DFT results

crystal; symmetry; system; functional; remark; result
N diffusion into the Al/Sc-terminated Al₃Sc(111) surface; -; most weakly bound atom of a 4.6 atoms/nm² N adlayer (4 per cell), the rest remaining adsorbed, from its most stable subsurface site within 2.15 Å of the surface to its most stable site at a depth of 2.15–4.3 Å; r2SCAN+rVV10 on rescaled rev-vdW-DF2 geometries; not checked against measurements; overall ΔE‡ (no ZPE correction) 1.63 eV
pristine C54-TiSi₂(001); -; reaction HfCp2Me2 → Hf(C5H5)Me2* + C5H5* (HfCp2Me2 = bis(cyclopentadienyl)dimethylhafnium), in-plane cell area 1.57 nm², pressure of the gas 10 Pa; transition-state theory on optB88-vdW//r2SCAN+rVV10; "r2SCAN+rVV10 missed its lab check on sticking probabilities; a lower, reacted state exists; other bonds change too; the product can fall back, so it assumes a further step that takes 1 s; the saddle may be that of another motion; the slab has a lower form"; "log10 of net reaction events per site per second at 150 °C, disregarding competing reactions 4.1; log10 of net reaction events per site per second at 250 °C, disregarding competing reactions 4.1; log10 of net reaction events per site per second at 350 °C, disregarding competing reactions 3.7; log10 of net reaction events per site per second at 450 °C, disregarding competing reactions 1.2"
adsorbate-free Cu(111); -; "C atom (bonded to 3 H and C; 2.9 Å above the adsorbate-free surface's top heavy atom) of intact adsorbed AlEt3, adsorbate coverage of 1.14 per nm²"; RPBE ΔSCF on r2SCAN+rVV10 geometries; not checked against measurements; core-level C 1s binding-energy shift (relative to C bonded to 3 H and C in gaseous AlEt3, after adding the adsorbate-free surface's work function) -1.39 eV
reaction MoHCp2* → MoH(Cp)* + (Cp)* on Mo(110); -; -; harmonic transition-state theory on rev-vdW-DF2; "this method missed its lab check on barriers; the saddle has no imaginary mode on a rigid slab"; "base-10 logarithm of the forward reaction rate constant in s⁻¹ at 200 °C 9.5; base-10 logarithm of the forward reaction rate constant in s⁻¹ at 300 °C 10.2; base-10 logarithm of the forward reaction rate constant in s⁻¹ at 400 °C 10.6; log₁₀(k_−1/s⁻¹), reverse step, per site with θ = 1 for each reacting adsorbate, T = 300 °C 7.5"
H-passivated Si(001)-2×1; -; neutral Bi atom on Si's site, simulation cell of area 2.36 nm²; rev-vdW-DF2//r2SCAN+rVV10; r2SCAN+rVV10 missed its lab check; segregation energy from the ninth atomic layer to the top atomic layer, with that site's H gone to the gas as ½ H2 (negative if favourable) -1.77 eV
amorphous Al₂O₃ surface bearing 7.2 OH groups per nm²; -; 1,2,4-triazole adsorbed, in-plane cell area 1.11 nm², pressure of the gas 10 Pa; transition-state theory on ωB97M-V//r2SCAN+rVV10; "not checked against measurements; includes a surface proton's move; one patch of a glass that a learned potential made; the slab has a lower form"; log10 of the equilibrium site occupancy (fraction of sites) by the intact molecule at 250 °C, neglecting reactions -0.1
gaseous IrCp(CO)(SMe2)⁻; -; doublet, in loosely held pieces, anion of: carbonyl(cyclopentadienyl)(dimethyl sulfide)iridium; ωB97X-D3(BJ); the ion is at best metastable; "net atomic charge of iridium in the Hirshfeld scheme -0.13 e; unpaired spin population on iridium from Hirshfeld analysis 0.70"
bixbyite In2O3; Ia-3; C on O's site next to F on O's site, in its lowest form at each charge; HSE; "its two charges lie on unlike sites or axes; not checked against measurements"; "(+1/-1) charge transition level above the VBM at -1.5% hydrostatic volume change 2.564 eV; (+1/-1) charge transition level above the VBM at +1.5% hydrostatic volume change 2.508 eV; E_v-referenced +1/-1 charge-state transition energy at -2% biaxial strain in the (001) plane, most favourable orientation 2.699 eV; thermodynamic transition level (+1/-1) relative to the valence band maximum, uniaxial stress along [110] giving -1% strain, energetically preferred orientation 2.572 eV; thermodynamic transition level (+1/-1) relative to the valence band maximum, uniaxial stress along [110] giving +1% strain, energetically preferred orientation 2.569 eV"
the gas-phase ion-pair formation e⁻ + AlH2(NEt2) → AlH2⁻ + NEt2⁺ (rearranged) + e⁻; -; -; PBE0-D3(BJ)//ωB97X-D3(BJ); not checked against measurements; thermochemical threshold at 0 K 7.95 eV
amorphous InGaZnO4; -; "O atom (neighbours Ga at 1.89 Å (which has 4 O), Zn at 1.98 Å (4 O), Zn at 2.07 Å (4 O), In at 2.24 Å (5 O); 3.23 Å from the defect) at an O vacancy (charge +2; the missing O was bonded to 1 In, 1 Ga and 1 Zn; nearest metals Zn at 2.0 Å, Ga at 2.3 Å, In at 2.5 Å, Ga at 3.1 Å and Ga at 3.3 Å)"; r²SCAN; "not checked against measurements; a learned potential made the glass; without the cell's charged background, about 0.2 eV higher per unit of positive charge; with the core hole its sign may differ"; "O 1s XPS binding energy shift (initial-state approximation) referenced to the mean of all O sites in the defect-free film 0.94 eV; ΔE_B(O 1s, initial state) with respect to the same site in the defect-free cell 0.93 eV"
reaction Ni(CO)4* → Ni(CO)3* + CO* on Ni/Si-terminated NiSi(111) precovered with 2.6 H per nm²; -; A = 1.16 nm²; RPBE//rev-vdW-DF2; "an adsorbed state may be short-lived; only an estimate, as no saddle converged; the reactant is unbound in this method, so this means little"; activation energy (E_a) relative to the adsorbed reactant state 0.03 eV
adsorbate-free Co(0001); -; "surface Co atom (bonded to 9 Co, and to 2 Si of the adsorbate; 0.1 Å above the adsorbate-free surface's top heavy atom) beside reacted Si2Cl6 (split into Cl3Si2 (on Co) and 3 × Cl (on Co)), adsorbate coverage of 1.19 per nm²"; r2SCAN on r2SCAN+rVV10 geometries; other products may be lower; "atoms-in-molecules (AIM) charge on Co in the ground state -0.25 e; Bader charge on Co in the core-hole state, including the charge of the hole -0.24 e; m_spin at the Co site (ground state) 1.32 Bohr magnetons; spin magnetic moment localised on the cobalt site with the core-level vacancy present 0.24 Bohr magnetons"
α-cristobalite SiO₂(101) slab terminated by 4.9 single Si–OH groups per nm² of surface; -; etch step (*O)3Si(CF3) + HCl(g) → (*O)2SiCl(CF3) + *OH (HCl breaking the Si-O back bond), in-plane cell area of 1.63 nm²; r2SCAN+rVV10; this method missed its lab check on barriers; "E_a (from the adsorbed state) 1.65 eV; saddle-point energy relative to the separated-reactant asymptote 1.24 eV; backward activation energy E_a,b 0.98 eV"
*Al(CH₃)F₂ → *AlF₂ + *CH₃ on the Al-terminated (110) facet of Al₃Ti; -; -; r2SCAN+rVV10//rev-vdW-DF2; this method puts whole depositions too far uphill; ΔE of reaction with adsorbates at infinite separation 0.68 eV
gaseous Ir(acac)(CO)2; -; name: (acetylacetonato)dicarbonyliridium; PBE0-D3(BJ)//ωB97X-D3(BJ); not checked against measurements; "ionisation energy (vertical) 8.20 eV; adiabatic IP 8.03 eV; EA_vert 0.31 eV; electron affinity (adiabatic) 0.62 eV; anion vertical detachment energy 0.85 eV"
gas-phase reaction InHCl2 → InHCl + Cl; -; -; CCSD(T)//PBE0-D3(BJ); not checked against measurements; bond dissociation enthalpy at 298 K 378.6 kJ mol⁻¹
amorphous gallium zinc oxide (1:5 Ga:Zn) with one O replaced by N; -; O site, original bond lengths 1.87 Å (Ga) and 2.02, 2.03, 2.12 Å (Zn); r²SCAN; "a learned potential made the glass; not checked against measurements, and a related check on crystals missed; the RPA puts such levels lower in energy; one site in one model"; (1+/1-) transition level below the conduction band 0.95 eV
NH₂/NH-terminated β-Si₃N₄(0001) (6.0 NH₂ nm⁻², 6.0 NH nm⁻²); -; "reaction N-InMe2* + NH3 + NH3 → N-InMe(NH2)* + CH4 + NH3 (co-reactant's ligand exchange; following N-H* + InMe3 → N-InMe2* + CH4; the grafted In is bonded to one N and two NH2 of the surface), surface supercell of 1.50 nm²"; rev-vdW-DF2//r2SCAN+rVV10; not checked against measurements; "coadsorption energy E_co-ads of both molecules before they react, negative if bound -0.73 eV; reaction energy with both reactants and products at infinite separation -0.54 eV; reaction energy from separated reactants to separated products, best site found -0.64 eV; reaction energy to the adsorbed product state, referenced to the separated reactants, before desorption -1.16 eV; total desorption energy of the two gaseous products 0.62 eV"
Al(acac)(CH3)2 adsorbed on Ru(10-15); -; acac: acetylacetonate; rev-vdW-DF2; some starts fell apart, so it may be short-lived; "shortest Al–Ru bond length between adsorbate and surface 2.63 Å; shortest C–Ru bond length between adsorbate and surface 2.17 Å; shortest O–Ru bond length between adsorbate and surface 2.14 Å; maximum Al–C bond distance in the adsorbate 2.33 Å; longest intra-adsorbate C-C bond length 1.51 Å; maximum C–O bond distance in the adsorbate 1.38 Å"
the gas-phase reaction Al(C2H5)Br2 → Al(C2H5)Br + Br; -; -; RPBE//PBE0-D3(BJ); not checked against measurements; ΔH_298K of reaction 382.1 kJ mol⁻¹
amorphous oxide with a metal composition of In:Ga:Zn = 2:1:3; -; "Zn atom (bonded to 4 O; 3.56 Å from the defect) at an O vacancy holding one H (charge +1; as H on metal; the missing O was bonded to 1 In and 2 Zn; nearest metals Zn at 2.0 Å, Zn at 2.2 Å, In at 2.5 Å, Zn at 3.0 Å and In at 3.1 Å)"; HSE06 on r2SCAN geometries; "such values missed their lab check; a learned potential made the glass"; C_Q (e²qQ/h) of ⁶⁷Zn 20.9 MHz
Rh atom dissolved interstitially in amorphous Ta₄N; -; relaxed from the largest voids, site-averaged; r²SCAN; a learned potential made the glass; "electrons lost by Rh at the lowest-barrier hop's transition state (Bader analysis) -1.46 e; QTAIM atomic volume of Rh at the saddle point of the hop with the smallest migration barrier 20.7 Å³; magnetic moment of Rh at the saddle point of the lowest-barrier hop 0.0 Bohr magnetons; shortest interatomic distance to Rh at the saddle point of the minimum-barrier jump 2.44 Å"
gas-phase dissociative ionization e⁻ + Si(NMe2)4 → Si(NMe2)3⁺ + NMe2 + 2 e⁻; -; -; ωB97M-V//ωB97X-D3(BJ); not checked against measurements; thermochemical threshold at 0 K 9.09 eV
Σ87 (11 -7 2)[11-2] symmetric tilt grain boundary in bcc W; -; -; r²SCAN; -; d_min(W-W) 2.43 Å